Simulation summary

r²SCAN gives Ca2NF (space group R-3m) a softest optical mode frequency at q = 0 (negative if unstable) of 143.8 1/cm, an average lattice thermal conductivity at 300 K of 5.641 W m⁻¹ K⁻¹, a basal-plane (⊥ c) lattice thermal conductivity at T = 300 K of 6.839 W m⁻¹ K⁻¹, a lattice contribution to the c-axis thermal conductivity at 300 K of 3.246 W m⁻¹ K⁻¹ and an average lattice thermal conductivity of the isotopically pure crystal at 300 K of 5.701 W m⁻¹ K⁻¹.
MACE-MPA-0 (machine-learned potential) gives Cu5Co4 (space group I4/mmm) a modulus of rigidity (Hill average) of 66.82 GPa, a VRH-averaged elastic modulus E of 175.0 GPa, an elastic stiffness constant C11 of 263.4 GPa, an elastic stiffness constant C12 of 69.10 GPa, an elastic stiffness constant C13 of 127.9 GPa and an elastic stiffness constant C33 of 202.0 GPa.
r²SCAN gives Al3Sc2Ge (space group R-3m) (remark: doubtful) an in-plane Drude plasma frequency of 3.182 eV.
HSE06 predicts that Ca2NaPO (space group P4/mmm) has a calculated direct gap Eg,dir of 1.816 eV.
PBEsol gives VTi3Zr2O2 (space group Imm2) (-2.4% uniaxial strain along [010]) a softest optical mode frequency at q = 0 (negative if unstable) of 145.0 1/cm.
HSE06 gives AlGaY2 (space group Fm-3m) a B0 of 65 GPa.
PBEsol gives Pb2SnPd6Ca3 (space group Immm) a mean separation ⟨d⟩ between lead and its 6 closest neighbors of 2.972 angstrom.
rMS-RPBEl predicts that Ti2Au4Ni2B (space group I4/mmm) has a net magnetization of 0.39 μB per atom.
r²SCAN predicts that zinc-blende CdS (space group F-43m) (-2% uniaxial strain along [001]) has a strain energy Es of 0.797 meV/atom and a uniaxial stress (tension positive) of -0.486 GPa.
r²SCAN+D3(BJ)-ATM predicts that MoZr3 (space group Cmmm) has a cell volume per atom of 20.5 Å³/atom.
PBEsol gives AlNb2Mo3 (space group Cmmm) a Debye temperature (elastic) of 390.7 K.
PBEsol gives hexagonal CoMnGe (remark: without LO-TO splitting) an ω_max(Γ) of 301 1/cm.
r²SCAN predicts that Zn3MgS2Se2 (space group R3m) (-1% uniaxial strain along [0001]) has a cell volume per atom of 21.8 Å³/atom.
HSEsol gives GaFeGe (space group F-43m) (remark: doubtful: a missing or small moment may come from starting with too little spin, or none; without LO-TO splitting) an ω_max(Γ) of 233 1/cm.
HSE06 predicts that Nb2Ta2Ti (space group C2/m) has a cell volume per atom of 17.8 Å³/atom.
PET-OMat-S (machine-learned potential) predicts that Sc3Zr (space group P-6m2) has a formation energy from the elements of 0.00 eV per atom.